DFT results

Q: What does r2SCAN+U give for monoclinic Sr3Hf2VO9 [C2/m, no. 12]?
A: The mean spins with what they induce (V) is 1 μB.